Calculated properties

Ga5Al3P2As6 (space group Pm), neutral Al vacancy (site 1 of 3), 32-atom cell, from the pure elements by DFT-PBEsol (remark: doubtful) -> ΔE_f 3.7 eV
As2LuNa3 (space group C2/m, no. 12) by DFT-PBEsol -> Hill shear modulus 27.41 GPa, VRH Young's modulus 67.43 GPa, isotropic Poisson ratio (VRH) 0.230, longitudinal sound velocity v_l (polycrystalline) 3.925 km s⁻¹, S-wave velocity of the polycrystalline material 2.324 km s⁻¹, Θ_D (elastic) 275.7 K
AuCuIr6Y8 (space group I4/mmm, no. 139) by DFT-r2SCAN -> heat of formation -0.8 eV atom⁻¹
Ba2F2Te2Zn (space group P-4m2, no. 115), calcium dopant on a zinc site, 1 in every 4 substituted by DFT-PBEsol -> calculated largest spacing between adjacent energy levels near the Fermi level 1.652 eV, calculated E_LUMO − E_HOMO 1.652 eV
B6Ba (space group Pm-3m, no. 221), chlorine dopant on a boron site, doped with 2.08% chlorine by DFT-r2SCAN -> highest spin moment of any atom 0.000 Bohr magnetons
MgRu6As4 (space group P-6m2), Au substituting for Ru (4-fold site), 1 in 18 by HSE03 -> near-Fermi-level density of states (DOS, window half-width ≈ 0.4 eV) 0.397 states/eV per atom
Ge2NbTi2 (space group P4/mbm, no. 127) by AM05 -> near-Fermi-level density of states (DOS, window half-width ≈ 0.4 eV) 0.552 states/eV per atom
BaH4P2O8 (space group Pccn), neutral H vacancy (site 2 of 2), 60-atom cell, from the pure elements by PET-OMat-S (machine-learned potential) -> ΔE_f 2.3 eV